Computed values

| compound | space group | system | experimental value | method | remark | result |
|---|---|---|---|---|---|---|
| RbZrFeAs2 | I-4m2 | - | - | PBEsol | - | lowest zone-center optical phonon frequency (negative if imaginary) 64.49 1/cm |
| In2S3 | R-3c, no. 167 | (0001)-oriented surface, 8.8 Å slab | - | PBE+D3(BJ) | doubtful: it includes the strain energy of another functional's geometry | specific surface energy 0.24 J/m^2 |
| Si3C2Ge | C2, no. 5 | neutral C on the Ge site (CGe), periodic cell with 36 atoms | - | PBE | - | calculated energy gap between occupied and unoccupied states 0.000 eV |
| r-BN | R3m, no. 160 | 2D form, N = 4 layers | BN (cubic, F-43m): electron affinity = -0.3 eV | HSE06@PBE | doubtful | electron affinity 0.92 eV |
| IrCu | R-3m, no. 166 | - | - | vdW-DF-cx | - | atomic volume 13.0 A^3/atom |
| CoCuAl2 | Pmn21, no. 31 | (100)-oriented surface, 6.2 Å slab | - | PET-OMat-S (machine-learned potential) | - | specific surface energy 1.40 J/m^2 |
| half-Heusler MnPtSb | - | (110)-oriented surface, 6.6 Å slab | - | PBE | - | average nearest-neighbor distance ⟨dNN⟩ 2.638 Å; slab thickness between the outermost nuclei 4.771 Å; minimum interatomic distance 2.553 Å |
| delta′-NbN | P63/mmc | P substituting for N, 25% P | - | r²SCAN | - | density of electronic states g(E) within roughly 0.4 eV on either side of the Fermi level 0.324 states/eV per atom |
| InGa2Al3P6 | P31m, no. 157 | - | - | GFN1-xTB (tight binding) | - | polycrystalline longitudinal sound velocity 6.060 km s⁻¹; polycrystalline shear wave velocity 3.327 km s⁻¹; elastic-constant Debye temperature TD 391.7 K |
| MoReS4 | Pmmn, no. 59 | 2D form, N = 2 layers | - | LDA | - | density of electronic states g(E) within roughly 0.2 eV on either side of the Fermi level 0.454 states/eV per atom |
| Ti2Rh5Cu2Al5 | P4mm | - | - | optB88-vdW | doubtful: it includes the strain energy of another functional's geometry | ΔEf -0.76 eV atom⁻¹ |
| WSeTe | - | sheet | - | PBE | doubtful | ionisation energy 5.23 eV |
| L12-ordered CoPd3 | - | - | - | PBEsol | - | atomic volume 13.7 A^3/atom |
| HfZr4Ti2N7 | Cm, no. 8 | - | - | rSCAN | doubtful: it includes the strain energy of another functional's geometry | ΔEf -1.97 eV atom⁻¹ |
| LaTaN2O | Fmmm, no. 69 | (110)-oriented surface, 8.4 Å slab | - | WC | doubtful: it includes the strain energy of another functional's geometry | specific surface energy 1.46 J/m^2 |
| Pt2GeSi | - | (100) film, about 7 Å thick (on the ordered crystal's own axes) | - | LDA | - | vacuum work function 5.03 eV |